Computed values

ZrHfGe₂O₈ (I-4, No. 82), V_Ge (q = 0) (site 2 of 2), cell size N_atoms = 24 | r²SCAN | total magnetic moment per cell: 4 μB | maximum local spin moment: 0.668 μB
NbTaO₅ (P2/m, No. 10), As_O (site 5 of 6), doped with 10% arsenic | r²SCAN (remark: doubtful) | total magnetic moment per cell: 0.143 μB | maximum local spin moment: 0.058 μB
Ga4P3N (Amm2), neutral N vacancy, 32-atom cell, from the pure elements | PET-OMat-S (machine-learned potential) | ΔE_f: 1.59 eV
GeSi₃O₈ (C2/m, No. 12) | revPBE | computed VBM–CBM gap: 3.86 eV
TaAlO₄ (1 1 0) surface (I4₁md, No. 109), 9.2 Å thick film | GGA-PBEsol | CBM depth below vacuum: 4.99 eV
AlGaS₃ (0 1 0) surface (C2/m, No. 12), 3.6 Å thick film | HSE06@PBE | valence band maximum below the vacuum level: 6.37 eV
Al₈AsP₃Sb₄ (R3m, No. 160) | GGA-PBEsol | m_e*: 0.18 m₀
Nb (1 1 1) surface, 4.7 Å thick film | DFT-LDA | average distance from each atom to its closest neighbor: 2.552 Å | z_max − z_min of the slab's atomic positions: 3.281 Å | minimum atomic pair distance r_min: 2.494 Å